Computed values

1. amorphous SiO2 with 4.1 OH per nm², reaction O-H* + Ru(EtCp)(dmpd) → O-Ru(EtCp)* + Hdmpd (Ru(EtCp)(dmpd) = (2,4-dimethylpentadienyl)(ethylcyclopentadienyl)ruthenium) at a full inhibitor layer of butylphosphonic acid (bound by BuPO3H2 + OH* → PC4H10O3* + H2O; 3.4 per nm²), 1.45 nm² cell: r2SCAN+rVV10 (remark: not checked against measurements; from a constrained structure, not a true saddle; one patch of a glass that a learned potential made; the slab has a lower form) apparent activation energy relative to the separated reactants 2.87 eV, activation barrier from the adsorbed state 3.76 eV, change in transition-state energy due to the inhibitor (inhibited − uninhibited, most favorable site on each) 3.43 eV